{"compound": "Ni2Cr2Ge2O9", "space_group": "P-3c1", "system": "(0001) surface", "method": "r²SCAN", "specific surface energy [J m⁻²]": 1.6}
{"compound": "NO₅SF", "space_group": "R3m", "method": "rev-vdW-DF2", "cell volume per atom [Å^3/atom]": 14}
{"compound": "Ba₃KPOTe", "space_group": "I4mm", "method": "r²SCAN", "net magnetization [Bohr magnetons per atom]": 0.0}
{"compound": "nickel bromate", "space_group": "Pa3̄", "method": "r²SCAN+U", "shear modulus G [GPa]": 11, "Young's modulus (Y) [GPa]": 30}
{"compound": "HgSi2O5", "space_group": "P21/c", "method": "r²SCAN", "cell volume per atom [Å^3/atom]": 15}
{"compound": "WTaN₂", "space_group": "P6₃/mmc", "method": "r²SCAN", "ρ [g/cm3]": 15.67, "ΔE vs. competing phases [meV atom⁻¹]": 159, "cohesive energy of the solid [eV atom⁻¹]": 7.15, "total DOS at the Fermi energy [per eV per atom]": 0.22}
{"compound": "orthorhombic yttrium orthoferrite(121) surface", "method": "r²SCAN+U", "specific surface energy [J m⁻²]": 1.3}
{"compound": "ZnAl2GeN4", "space_group": "I-42m", "method": "HSE06", "theoretical smallest direct gap [eV]": 4.25, "ρ [g/cm3]": 4.75, "ΔE vs. competing phases [meV atom⁻¹]": 13}